Simulation summary

BaAgBiSeS2 in Pm | SCAN+rVV10 (remark: doubtful: it includes the strain energy of another functional's geometry) | energy of mixing from BaAgBiSe3 and BaAgBiS3 in the P21/m structure: 12.32 meV/atom
Ba2Ag2Bi2SeS5 in Pm | LDA (remark: doubtful: it includes the strain energy of another functional's geometry) | energy of mixing from BaAgBiSe3 and BaAgBiS3 in the P21/m structure: 3.097 meV/atom